Computed values

formula	symmetry	case	functional	result
EuBa6F12Cl2	P-6	-	PBE+U	V/N 19.6 Å³/atom
barium aluminum tantalate (Ba2AlTaO6)	P4/mmm	+1.8% [100]/[001] shear strain	r2SCAN meta-GGA	strain-induced change in total energy 1.731 meV atom⁻¹; tangential stress 2.396 GPa